We ran DFT-r2SCAN on a Ga atom (bonded to 5 O; 3.64 Å from the defect) at interstitial H (charge -1; as H on metal; nearest metals Zn at 1.8 Å, Zn at 1.8 Å, Zn at 2.6 Å, Zn at 2.8 Å and Zn at 2.8 Å) in amorphous Ga-Zn mixed oxide with a molar Ga-to-Zn ratio of 1:5 (remark: such values missed their lab check; a learned potential made the glass; usually not the lowest form at this charge) and found that its quadrupole coupling C_Q of ⁷¹Ga is 9.9 MHz and its field-gradient asymmetry η is 0.18. We ran LAK on r2SCAN geometries on a Zn atom (bonded to 4 O; 3.64 Å from the defect) (the lower in coupling of 2 such) at interstitial H (charge -1; as a hydroxyl; nearest metals Ga at 2.4 Å, Ga at 2.6 Å, Ga at 2.6 Å, Zn at 2.7 Å and Zn at 2.8 Å) in In-Ga-Zn oxide (amorphous, 1:1:4 metal atomic ratio) (remark: such values missed their lab check; a learned potential made the glass; it may ionize in a larger cell; metals trap two of the electrons, and in HSE06 such forms are almost never as stable as charge +1; includes a lasting rearrangement of the glass) and found that its quadrupole coupling C_Q of ⁶⁷Zn is 27.3 MHz. We ran DFT-r2SCAN on an O atom (bonded to 4 In; to 3 In without the defect; 3.23 Å from the defect) at an O vacancy holding one H (charge +1; as H on metal; the missing O was bonded to 4 In; nearest metals In at 2.2 Å, In at 2.3 Å, In at 2.3 Å, In at 2.4 Å and In at 3.6 Å) in amorphous In-Ga oxide (In:Ga = 3:1) (remark: not checked against measurements; a learned potential made the glass; without the cell's charged background, about 0.2 eV higher per unit of positive charge; with the core hole its sign may differ) and found that its initial-state O 1s binding-energy shift (relative to its element's mean in the defect-free film) is 0.29 eV and its initial-state O 1s binding-energy shift (relative to the same atom without the defect) is 0.39 eV. When the ligand transfer F* + AlCl(CH3)2 → Cl* + AlF(CH3)2, which hands Cl to a top Hf atom (originally bonded to 5 F and 3 O) on fluorinated monoclinic HfO2(-111), with 18.3 F per nm² (1.31 nm² cell) is calculated with HSE06-D3(BJ)//r2SCAN+rVV10 (remark: not checked against measurements; the starting site has a lower form; the surface is metastable, as it has a lower form), the energy of the most strongly bound state found (relative to the separated reactants) is -1.81 eV. We ran r2SCAN+rVV10 on the band of the antisymmetric Pt-C stretch of CH3 bonded to Pt (one mode per cell) at the reacting site after the step Pt(MeCp)Me3 → Pt(MeCp)Me2* + Me* on Ru(0001), with a quarter layer of O in hcp hollows (2×2) (1.0 nm² cell) (remark: such values missed their lab check in r2SCAN+rVV10; the product may have lower forms) and found that its harmonic wavenumber is 525 cm-1 and its harmonic wavenumber with D in place of H is 484 cm-1. We ran LAK on r2SCAN geometries on a Zn atom (bonded to 4 O; 3.32 Å from the defect) at an O vacancy (charge 0; the missing O was bonded to 2 Ga and 1 Zn; nearest metals Ga at 1.2 Å, Ga at 1.7 Å, Zn at 2.7 Å, Ga at 3.1 Å and Zn at 3.3 Å) in amorphous Ga-Zn mixed oxide with a molar Ga-to-Zn ratio of 1:1 (remark: such values missed their lab check; a learned potential made the glass) and found that its quadrupole coupling C_Q of ⁶⁷Zn is 36.5 MHz. We ran r2SCAN on HSE06 geometries on P on Si's site next to vanadium (V, which isn't a vacancy) on Si's site in 4H-SiC in P63mc (4H polytype, charge +1, spin 1/2, on the quasi-cubic site of Si and the quasi-cubic site of Si, about C1 symmetry, nucleus: C with 3 Si at 1.87 to 1.88 Å and 1 V at 1.98 Å, 1.98 Å from the atom with the most spin) and found that its net spin on the atom (in its Voronoi cell) is -0.007 electrons. When the band of the antisymmetric Si-C stretch of CH3 bonded to Si (mixed with the rock of CH3 bonded to Si; one mode per cell) at the reacting site after the step O-H* + SiMe3(NMe2) → O-SiMe3* + HNMe2 on hydroxylated monoclinic ZrO2(001), with 7.5 bridging OH per nm² (1.1 nm² cell) is calculated with DFT-PBEsol (remark: not checked against measurements; the product may have lower forms; rough, from few k-points), the infrared intensity (per cell, summed over both in-plane directions) is 26 km/mol.